DFT results

* InNaS2 (space group P3m1): r²SCAN calculated lowest direct bandgap 2.447 eV
* Ga2In3P4As (space group Imm2), (001) plane strained biaxially by -1.5%: r²SCAN strain energy 3.734 meV atom⁻¹, ⟨σ∥⟩ (tension positive) -1.694 GPa
* K2PbSTe (space group P21/m): GGA-PBEsol (remark: without LO-TO splitting) highest phonon wavenumber at q = 0 (without LO–TO splitting) 285 cm^-1
* CaCs2I4 (space group I4/mmm), (001) plane strained biaxially by +0.8%: HSE calculated bandgap energy 4.8 eV